According to WC, Be3 Se4 Zn1 (P3m1, #156) has a formation energy of -0.68 eV per atom.